DFT results

According to SevenNet-0 (machine-learned potential), Cd2AlGaBi2Te2 (space group Pm) has an energy of mixing from CdGaBiTe and CdAlBiTe in the R3m structure of -1.156 meV/atom.